First-principles data

Ti2CuPd5 (No. 139) by PBEsol+SOC → net spin moment 0.14 Bohr magnetons per atom
Pb2FeNbO6 (Fm-3m) by DFT-r2SCAN (remark: not the ground state; doubtful: two programs disagree under PBEsol) → net spin moment 0.50 Bohr magnetons per atom